Computed values

crystal & symmetry & experimental value & method & remark & result \\
\hline
KNaThCl6 & P-31c & - & r2SCAN+rVV10 & - & K 3p orbital occupancy per atom 6.0; band center ε_3p − E$_{VBM}$ of occupied K states -10.66 eV; Th 6d orbital occupancy per atom 2.0; Th 5f orbital occupancy per atom 0.6; band center ε_5f − E$_{VBM}$ of occupied Th states -0.54 eV; Cl 3p orbital occupancy per atom 5.5 \\
MgAc$_{2}$N$_{2}$I$_{2}$ & I4/mmm, #139 & - & r2SCAN+rVV10 & - & calculated smallest direct gap including spin–orbit coupling (SOC) 1.36 eV \\
SnSrGeBr$_{6}$ & P4$_{2}$nm, #102 & - & r2SCAN+rVV10 & - & Br 4p orbital occupancy per atom 5.5; band center ε_4p − E$_{VBM}$ of occupied Br states -2.60 eV \\
AlAu$_{4}$ & P2$_{1}$3, #198 & AlAu4 (cubic, P4132): density 16.2 g/cm³ & r2SCAN & - & rigidity modulus 18.8 GPa; modulus of elasticity 54.1 GPa; Poisson's ratio (μ) 0.44; density 15.9 g/cc; bulk modulus of elasticity 143 GPa; universal elastic anisotropy index 1.9 \\
WScSr$_{2}$O$_{6}$ & P2$_{1}$/c, #14 & - & HSE06 & - & magnitude of the largest W magnetic moment within atomic spheres 0.40 Bohr magnetons \\
ordered LiMg$_{0.5}$Cd$_{0.5}$Cl$_{3}$ & R3, #146 & - & r2SCAN & - & electron effective mass m$_{n}$* (density of states) 0.57 m_e; electron effective density of states (Nc) at 300 K 1.1e+19 cm^-3; energy difference between the first and second conduction bands 2.65 eV; hole effective mass 3.6 m_e; effective hole mass for density of states calculations 9.1 m_e; valence band effective density of states N$_{v}$ at 300 K 6.9e+20 cm^-3 \\
AlTa$_{3}$ & Cmcm, #63 & - & r2SCAN & - & product of resistivity and electron mean free path along the least favourable axis 27.3 ×10⁻¹⁶ Ω m² \\
La2Ag4Zn3In & P-4m2 & - & r2SCAN & - & 5d-projected local density of states at the Fermi level per eV per lanthanum atom 1.43; 4f-projected local density of states at the Fermi level per eV per lanthanum atom 0.14; 4d-projected local density of states at the Fermi level per eV per silver atom 0.056; 3d-projected local density of states at the Fermi level per eV per zinc atom 0.010; 5s-projected local density of states at the Fermi level per eV per indium atom 0.045; 5p-projected local density of states at the Fermi level per eV per indium atom 0.94 \\
Ga$_{5}$CuPtBa & Imm2, #44 & - & r2SCAN & - & volume-specific absorption cross-section σ$_{abs}$/V of a small sphere in H₂O (400–700 nm) 15 μm²/μm³; volume-specific absorption cross-section σ$_{abs}$/V of a small sphere in H₂O (700–1350 nm) 4.1 μm²/μm³ \\
Pt$_{7}$Ni$_{5}$ & Pmm2, #25 & - & r2SCAN & metallic, and in good metals electrons carry most of the heat & Pugh's ratio B/G 2.44; longitudinal sound velocity 4.56 km/s; transverse acoustic velocity 2.35 km/s; Debye-averaged speed of sound 2.63 km/s; θ$_{D}$ 327 K; glass limit of κ$_{lat}$ 0.90 W/(m K) \\
PtZrGe & Pnma, #62 & - & r2SCAN & - & rigidity modulus 88.5 GPa; modulus of elasticity 229 GPa; Poisson's ratio (μ) 0.29; density 11.6 g/cc; bulk modulus of elasticity 182 GPa; universal elastic anisotropy index 0.09 \\
Y2NiPt3Ga2 & P3m1 & - & r2SCAN & - & average atomic basin volume of yttrium from Bader analysis 14.4 Å^3; average atomic basin volume of nickel from Bader analysis 15.5 Å^3; average atomic basin volume of platinum from Bader analysis 23.7 Å^3; average atomic basin volume of gallium from Bader analysis 14.8 Å^3 \\